Sc3SbO7 (Cmcm) was studied in r²SCAN (remark: has imaginary modes), where its lowest phonon frequency ω_min (imaginary shown as negative) equals -112 cm-1 and its highest lattice vibrational frequency equals 873 cm-1. HfCaSiO5 (C2/c) was studied in r²SCAN (remark: has imaginary modes), where its lowest phonon frequency ω_min (imaginary shown as negative) equals -62 cm-1, its highest lattice vibrational frequency equals 1013 cm-1 and its maximum ωLO(Γ) equals 1005 cm-1. Within r2SCAN+rVV10, Ag2S3 (Fdd2) (remark: has imaginary modes) is found to have a lowest phonon frequency ω_min (imaginary shown as negative) of -15 cm-1 and a highest lattice vibrational frequency of 448 cm-1. Sr3Sn2MoO9 (C2/m) was studied in r2SCAN+U (remark: has imaginary modes), where its lowest phonon frequency ω_min (imaginary shown as negative) equals -140 cm-1 and its highest lattice vibrational frequency equals 841 cm-1. CuAgLa2O2Se2 (P-4m2) was studied in r²SCAN (remark: has imaginary modes), where its lowest phonon frequency ω_min (imaginary shown as negative) equals -27 cm-1, its highest lattice vibrational frequency equals 532 cm-1 and its maximum ωLO(Γ) equals 532 cm-1. Within r²SCAN, IrSm3O7 (Pm) (remark: has imaginary modes) is found to have a lowest phonon frequency ω_min (imaginary shown as negative) of -95 cm-1, a highest lattice vibrational frequency of 726 cm-1 and a maximum ωLO(Γ) of 726 cm-1. Within r²SCAN, Na2ZrSi4O11 (C2/c) (remark: has imaginary modes) is found to have a lowest phonon frequency ω_min (imaginary shown as negative) of -37 cm-1, a highest lattice vibrational frequency of 1185 cm-1 and a maximum ωLO(Γ) of 1185 cm-1. NiSbF (Pmmn) was studied in r²SCAN (remark: has imaginary modes), where its lowest phonon frequency ω_min (imaginary shown as negative) equals -38 cm-1 and its highest lattice vibrational frequency equals 395 cm-1. Within r2SCAN+rVV10, beta-ThCl4 (remark: has imaginary modes) is found to have a lowest phonon frequency ω_min (imaginary shown as negative) of -14 cm-1 and a highest lattice vibrational frequency of 320 cm-1. Within r²SCAN, Ba2EuSbO6 (Fm-3m) (remark: has imaginary modes) is found to have a lowest phonon frequency ω_min (imaginary shown as negative) of -75 cm-1 and a highest lattice vibrational frequency of 747 cm-1. RhSc6Te2 (P-62m) was studied in r²SCAN (remark: has imaginary modes), where its lowest phonon frequency ω_min (imaginary shown as negative) equals -58 cm-1 and its highest lattice vibrational frequency equals 262 cm-1. Within r2SCAN+rVV10, NH4GaF4 (I4/mcm) (remark: has imaginary modes) is found to have a lowest phonon frequency ω_min (imaginary shown as negative) of -449 cm-1, a highest lattice vibrational frequency of 3498 cm-1 and a maximum ωLO(Γ) of 3498 cm-1.